Calculated properties

Ge diffusion along the Σ5 (210)[001] symmetric tilt grain boundary in fcc Ir by DFT-PBEsol (remark: the same calculation in r2SCAN missed its lab check) -> migration barrier of the pair of substitutional Ge and a vacancy on Ir sites (along [001]) 1.52 eV, migration barrier of the pair of substitutional Ge and a vacancy on Ir sites (along [1-20]) 2.05 eV, migration barrier of the Ge interstitial or interstitialcy (along [001]) 1.35 eV, migration barrier of the Ge interstitial or interstitialcy (along [1-20]) 2.29 eV